DFT results

Within harmonic transition-state theory on optB88-vdW//rev-vdW-DF2, SiHCl3* scission to SiHCl2* + Cl* over Ni-terminated δ-phase Ni2Si (100) (lattice axes b < a < c) carrying 2.9 preadsorbed PF3 per nm² (1.05 nm² surface supercell) (remark: the same calculation in rev-vdW-DF2 missed its lab check on clean surfaces' barriers; the layer rearranges into a higher form than its reference, and a lower one may exist; an adsorbed state may be short-lived; it may split as it lands) is found to have a log10 of the forward rate constant in s⁻¹ (200 °C) of 8.0, a log10 of the forward rate constant in s⁻¹ (300 °C) of 8.8 and a log10 of the forward rate constant in s⁻¹ (400 °C) of 9.4.